{"compound": "monoclinic La2SrP", "space_group": "Cm, monoclinic", "method": "DFT-r2SCAN", "density of states within about 0.4 eV of the Fermi level [states/eV per atom]": 1.237}
{"compound": "rhombohedral InTi3S6(11-20) surface", "space_group": "R-3, rhombohedral", "system": "5.8 Å film", "method": "DFT-r2SCAN", "work function [eV]": 4.61}
{"compound": "GaP (gallium phosphide)", "system": "Hf_Ga center, 1 in 16", "method": "DFT-HSE06", "remark": "doubtful: the moment doesn't fit the electron count, so bands are partly filled on this k-mesh", "theoretical widest gap near the Fermi level [eV]": 1.791, "theoretical gap between filled and empty levels [eV]": 0.000, "net spin moment of the cell [μB]": 0.501, "largest spin moment on one atom [μB]": 0.224, "experiment": "undoped GaP (cubic, F-43m): band gap = 2.26 eV (300 K)"}
{"compound": "rhombohedral Cd2Mg2Se3Te", "space_group": "R3m, rhombohedral", "method": "DFT-PBEsol", "elastic Debye temperature [K]": 193.1}
{"compound": "AgNCO", "space_group": "R-3", "system": "Co substituting for Ag, 16.7% Co", "method": "DFT-HSE06", "theoretical widest gap near the Fermi level [eV]": 2.741, "theoretical gap between filled and empty levels [eV]": 2.741, "net spin moment of the cell [μB]": 2, "largest spin moment on one atom [μB]": 1.923}
{"compound": "hexagonal Hf3O", "space_group": "P6322, hexagonal", "system": "F_O center, 1 in 6", "method": "SG4", "density of states within about 0.4 eV of the Fermi level [states/eV per atom]": 0.546}
{"compound": "hexagonal MoW2N3", "space_group": "P-6m2, hexagonal", "system": "C_N center (next to 6 W), 1 in 12", "method": "DFT-PBEsol", "substitution energy [eV]": -0.26}
{"compound": "orthorhombic BaV2O6 (barium metavanadate)", "space_group": "C222, orthorhombic", "method": "vdW-DF2", "theoretical widest gap near the Fermi level [eV]": 2.499, "theoretical gap between filled and empty levels [eV]": 2.499}
{"compound": "orthorhombic VTi5N3", "space_group": "Cmmm, orthorhombic", "system": "Ta_V center, 1 in 4", "method": "DFT (LDA)", "density of states within about 0.4 eV of the Fermi level [states/eV per atom]": 0.553}
{"compound": "α-germanium nitride", "system": "Zn_Ge center (site 1 of 2), 1 in 12", "method": "DFT-PBEsol", "net spin moment of the cell [μB]": 1.987, "largest spin moment on one atom [μB]": 0.382}
{"compound": "orthorhombic PbAgI3", "space_group": "Cmc21, orthorhombic", "method": "DFT (LDA)", "remark": "doubtful: it includes the strain energy of another functional's geometry", "energy of formation [eV per atom]": -0.75}
{"compound": "orthorhombic HgMgTe2(100) surface", "space_group": "Pmn21, orthorhombic", "system": "11.5 Å film", "method": "DFT-HSE06", "surface energy [J/m²]": 0.24}